Calculated properties

[r2SCAN] 3R-Y2Ni7: volume = 13.8 Å³ per atom
[r2SCAN] AgTa3O8 [P2_1/c, no. 14]: lattice thermal conductivity along a at 300 K by the Boltzmann equation in r2SCAN = 2.25 W/(m K), lattice thermal conductivity along b at 300 K by the Boltzmann equation in r2SCAN = 3.35 W/(m K), lattice thermal conductivity along c at 300 K by the Boltzmann equation in r2SCAN = 1.82 W/(m K), free path beyond which half of the heat is carried at 300 K by the Boltzmann equation in r2SCAN = 22.3 nm, mean lattice thermal conductivity with one isotope of each element at 300 K by the Boltzmann equation in r2SCAN = 2.43 W/(m K), share of the heat-carrying phonons' scattering that is by four-phonon collisions at 300 K by the Boltzmann equation in r2SCAN = 6.2 %
[r2SCAN] HfTa3Ga2 [Fmm2, no. 42]: shear modulus = 121 GPa, Young's modulus = 297 GPa
[HSE06] Sr5Bi3N [I4/mcm]: calculated least direct gap = 1.08 eV